First-principles data

- Sr2TiAlO6 (Fm-3m): v2-sregTM density of states within about 0.4 eV of the Fermi level 0.460 states/eV per atom
- Al2In6N5P3 (Cm), neutral N self-interstitial (N_i), periodic cell with 32 atoms: LDA density of states within about 0.4 eV of the Fermi level 0.135 states/eV per atom
- CsCl-type RuTi, Ru-site Pb (Pb_Ru), doped with 12.5% lead: vdW-DF-cx density of states within about 0.4 eV of the Fermi level 0.723 states/eV per atom
- AuGa2Sc4Zn (R-3m): r2SCAN+D3(BJ)+SOC density of states within about 0.4 eV of the Fermi level 0.598 states/eV per atom
- MgTiCu4In2 (P4/mmm): HSE12s density of states within about 0.4 eV of the Fermi level 0.294 states/eV per atom
- CaFe2LaO6 (Pmn21): HSE06 density of states within about 0.4 eV of the Fermi level 0.094 states/eV per atom, spin polarisation near the Fermi level 100 %, largest spin moment on one atom 3.918 μB
- Ba2AgPd3Zn4 (C222): PBEsol density of states within about 0.4 eV of the Fermi level 0.444 states/eV per atom, shear modulus (Hill average) 12.53 GPa, Young's modulus (Hill average) 35.26 GPa, highest zone-centre vibration of the computed cell 193.1 cm⁻¹, Poisson's ratio (Hill average) 0.407, longitudinal speed of sound in a polycrystal 3.216 km/s
- AlCo2Mn (Fm-3m): rMS-RPBEl density of states within about 0.4 eV of the Fermi level 0.637 states/eV per atom, spin polarisation near the Fermi level 61.01 %, largest spin moment on one atom 2.736 μB